First-principles data

Task: estimate the r²SCAN+rVV10 result for O8SiW3 (Immm) (remark: doubtful: it includes the strain energy of another functional's geometry).
Answer: energy of mixing from SiO2 and WO2 in the P42/mnm structure 63.19 meV/atom

Q: What does HSE06 hybrid DFT give for O8Si3W (Immm) (remark: doubtful: it includes the strain energy of another functional's geometry)?
A: The energy of mixing from SiO2 and WO2 in the P42/mnm structure is 177.0 meV/atom.